First-principles data

trilithium vanadate (#215) was studied in r²SCAN, for one domain at 0 K, where its absolute value of the piezoelectric charge constant d33 along the c axis equals 0.0 pC/N.